DFT results

| Compound | Space group | System | Theory | Result | measured |
|---|---|---|---|---|---|
| MgBeSe2 | P3m1 | - | GLLB-SC | calculated lowest direct bandgap 4.655 eV | - |
| Y2S3 | Pnma | (010) surface, 5.7 Å film | DFT-PBEsol | calculated lowest direct bandgap 1.818 eV | bulk Y2S3 (monoclinic, P21/m): band gap 2.58 eV |
| SnPtSe4 | C2/m | - | DFT (LDA) | calculated lowest direct bandgap 0.819 eV | - |
| ScBiSb2Se6 | Cm | sheet, 2 layers | r2SCAN+rVV10 | calculated lowest direct bandgap 0.873 eV | - |
| scheelite-type O4RbRe (001) surface | - | 6.5 Å film | BEEF-vdW | calculated lowest direct bandgap 4.518 eV | - |
| O3Sn2 | C2/m | sheet, 2 layers | HSE06+D3(BJ) | calculated lowest direct bandgap 2.803 eV | - |
| Mg2SSe4Zn3 (11-20) surface | R3m | 6.0 Å film | DFT-HSE06 | calculated lowest direct bandgap 3.270 eV | - |
| GaLiPtZr | F-43m | - | DFT-HSE06 | calculated lowest direct bandgap 2.352 eV; orientationally averaged effective hole mass (harmonic average) 0.673 m_0 | - |
| CaAuBiSe3 | P21/m | - | DFT-HSE06 | calculated lowest direct bandgap 0.667 eV | - |
| GaB2P3 | Imm2 | - | DFT-PBEsol | calculated lowest direct bandgap 0.634 eV | - |
| RbCaCO3F | P-6m2 | (11-20) surface, 7.7 Å film | HSE12 | calculated lowest direct bandgap 5.706 eV | - |
| O6PoPtSr | P312 | - | DFT-HSE06 | calculated lowest direct bandgap 2.984 eV | - |